DFT results

Compound; Case; Theory; Remark; Average first-shell distance around sulfur [Å]; off-centre displacement of sulfur [Å]; Average first-shell distance around the replaced atom in the undoped lattice [Å]
Ge (Fd-3m) with S on 3.12% of the Ge sites (1.4×10²¹ cm⁻³); periodic array of neutral dopants, at the undoped r2SCAN lattice, site symmetry -43m; r2SCAN; not checked against measurements; 2.533; 0.00; 2.458